| Formula | Case | Method | Remark | Result |
|---|---|---|---|---|
| porous organosilicate glass (SiCOH) with two methyl groups to three Si (modelled as Si27C18O45H54) | reaction Si-O + H2O → Si-OH + H-O of one molecule with one Si-O bond, at one 1.62 Å bond picked as typical, with the attacked Si bonded to 3 O and 1 C, and the leaving O to 2 Si at an angle of 141° to the bond | r2SCAN+rVV10 | the glass is a bond-switching model | ZPE correction to the energy of the unreacted molecule next to the bond (relative to the free gas and bare glass) 0.08 eV; ZPE correction to the barrier measured from the separated reactants (free gas and empty glass) 0.00 eV; ΔZPE of reaction (vs. free molecule + bare glass) 0.10 eV |
| glassy phosphosilicate network of composition Si32P4O74 with 0.125 P atoms per Si | reaction P=O + NH3 → P(NH2)-OH of one molecule with one P=O bond, at one 1.45 Å bond picked as typical, with the attacked P bonded to 4 O, and the double bond's O to 1 P | r2SCAN+rVV10 | the glass is a bond-switching model | ZPE correction to the energy of the unreacted molecule next to the bond (relative to the free gas and bare glass) 0.05 eV; ZPE correction to the barrier measured from the separated reactants (free gas and empty glass) -0.01 eV |